DFT results

## CrCo$_{6}$Al$_{5}$ [No. 65]
r²SCAN results
slope of ln(magnetic moment) vs. ln(volume): 1.99
bulk modulus: 184 GPa

## La$_{2}$FeB$_{10}$ [No. 55]
r²SCAN results
slope of ln(magnetic moment) vs. ln(volume): 2.38
bulk modulus: 183 GPa